compound & case & theory & remark & result \\
\hline
a 6-atom Sb cluster on bare RuO2(110) & lowest flat-lying form & PBEsol & the slab's magnetism may be an artefact & min. d(Sb–Sb), intracluster 2.89 Å; d$_{min}$(O_surf) 2.03 Å; cluster charge by Bader (QTAIM) partitioning 3.66 e; net spin magnetisation of the cluster by Hirshfeld partitioning 0.0 μ_B; cluster–support adhesion energy, E$_{adh}$ (gas-phase cluster fixed in the adsorbed geometry as reference, positive for binding) 10.52 eV \\
5-atom Sb cluster on clean Ge(100), p(2×2) asymmetric-dimer reconstruction & lowest heaped or upright form & r2SCAN+rVV10 & - & min. d(Sb–Sb), intracluster 2.81 Å; d$_{min}$(Ge_surf) 2.63 Å; cluster charge by Bader (QTAIM) partitioning 0.10 e; net spin magnetisation of the cluster by Hirshfeld partitioning 0.8 μ_B; cluster–support adhesion energy, E$_{adh}$ (gas-phase cluster fixed in the adsorbed geometry as reference, positive for binding) 6.38 eV \\
Sb ad-cluster of 4 atoms on Ag(111) & lowest heaped or upright form & r2SCAN+rVV10 & - & min. d(Sb–Sb), intracluster 2.91 Å; d$_{min}$(Ag_surf) 3.02 Å; cluster charge by Bader (QTAIM) partitioning 0.23 e; net spin magnetisation of the cluster by Hirshfeld partitioning 0.0 μ_B; cluster–support adhesion energy, E$_{adh}$ (gas-phase cluster fixed in the adsorbed geometry as reference, positive for binding) 1.98 eV \\
5-atom Sb nanocluster on bare Si-Co-Si-terminated CoSi$_{2}$(111) & lowest heaped or upright form & r2SCAN+rVV10 & - & min. d(Sb–Sb), intracluster 2.88 Å; d$_{min}$(Co_surf) 2.57 Å; cluster charge by Bader (QTAIM) partitioning 0.38 e; net spin magnetisation of the cluster by Hirshfeld partitioning 0.0 μ_B; cluster–support adhesion energy, E$_{adh}$ (gas-phase cluster fixed in the adsorbed geometry as reference, positive for binding) 10.03 eV \\
cluster of 2 Sb atoms on the bare ZrN(100) surface & lowest flat-lying form & r2SCAN+rVV10 & - & min. d(Sb–Sb), intracluster 2.84 Å; d$_{min}$(Zr_surf) 3.00 Å; cluster charge by Bader (QTAIM) partitioning -1.47 e; net spin magnetisation of the cluster by Hirshfeld partitioning 0.0 μ_B; cluster–support adhesion energy, E$_{adh}$ (gas-phase cluster fixed in the adsorbed geometry as reference, positive for binding) 4.21 eV \\
cluster of 6 antimony atoms on the ruthenium (0001) surface with a quarter monolayer of oxygen ordered (2×2) in hcp hollow sites & lowest heaped or upright form & r2SCAN+rVV10 & the slab's magnetism may be an artefact & min. d(Sb–Sb), intracluster 3.01 Å; d$_{min}$(O_surf) 2.50 Å; cluster charge by Bader (QTAIM) partitioning 1.41 e; net spin magnetisation of the cluster by Hirshfeld partitioning 0.0 μ_B; cluster–support adhesion energy, E$_{adh}$ (gas-phase cluster fixed in the adsorbed geometry as reference, positive for binding) 11.43 eV \\
Sb_6 cluster on a 1T-SnS$_{2}$ monolayer & lowest flat-lying form & r2SCAN+rVV10 & the flat form isn't level & min. d(Sb–Sb), intracluster 2.68 Å; d$_{min}$(S_surf) 3.23 Å; cluster charge by Bader (QTAIM) partitioning 0.34 e; net spin magnetisation of the cluster by Hirshfeld partitioning 0.3 μ_B; cluster–support adhesion energy, E$_{adh}$ (gas-phase cluster fixed in the adsorbed geometry as reference, positive for binding) 0.98 eV \\